At the SCAN level, NiSn (Pm-3m) (on the lattice of NiAl) shows a DOS near EF (about ±0.2 eV) of 0.296 states/eV per atom, a mean carrier speed at the Fermi energy of 5.583 10⁵ m/s and a largest atomic spin magnetic moment of 0.000 Bohr magnetons.

According to EAM (force field), WMo2 (P-3m1) (+3% uniaxial strain along [0001]) (remark: without LO-TO splitting) has a highest optical phonon frequency at Γ of 255 1/cm.